{"compound": "cobalt ditelluride", "space_group": "Pa-3, No. 205", "experiment": "CoTe2 (marcasite, Pnnm): density 8 g/cm³ (from X-ray cell), cohesive energy 3.1 eV per atom (atomization enthalpy at 298 K, emf cell)", "method": "r2SCAN+rVV10", "density [g/cm³]": 8.19, "energy above competing phases [meV/atom]": 14, "cohesive energy [eV/atom]": 3.51, "states at Fermi level [per eV per atom]": 0.25}
{"compound": "chalcopyrite-type zinc germanium phosphide", "experiment": "density 4.17 g/cm³ (chalcopyrite)", "method": "r2SCAN meta-GGA", "density [g/cm³]": 4.17, "energy above competing phases [meV/atom]": -42, "cohesive energy [eV/atom]": 3.32}
{"compound": "O9Ti4Tl2", "space_group": "C2/m, No. 12", "method": "r2SCAN+rVV10", "density [g/cm³]": 6.03, "energy above competing phases [meV/atom]": 3, "cohesive energy [eV/atom]": 6.21}
{"compound": "AlOs2Ta", "space_group": "Fm-3m, No. 225", "method": "r2SCAN+rVV10", "density [g/cm³]": 16.61, "energy above competing phases [meV/atom]": -187, "cohesive energy [eV/atom]": 7.95, "states at Fermi level [per eV per atom]": 0.03}
{"compound": "boron carbide (B13C2)", "experiment": "B6.5C (alloy, R-3m): density 2.44 g/cm³ (X-ray)", "method": "r2SCAN meta-GGA", "density [g/cm³]": 2.46, "energy above competing phases [meV/atom]": -7, "cohesive energy [eV/atom]": 6.47, "states at Fermi level [per eV per atom]": 0.22}
{"compound": "GdCu8Mg3AlSi3Te4Se12", "space_group": "Pm", "method": "r2SCAN meta-GGA", "density [g/cm³]": 5.11, "energy above competing phases [meV/atom]": 76, "cohesive energy [eV/atom]": 3.68}
{"compound": "GeIr4Ni9Te25", "space_group": "P3, No. 143", "method": "r2SCAN meta-GGA", "density [g/cm³]": 8.01, "energy above competing phases [meV/atom]": 37, "cohesive energy [eV/atom]": 3.59, "states at Fermi level [per eV per atom]": 0.47}
{"compound": "CuGaMgSe3", "space_group": "Cc, No. 9", "method": "rev-vdW-DF2", "density [g/cm³]": 4.61, "energy above competing phases [meV/atom]": 35}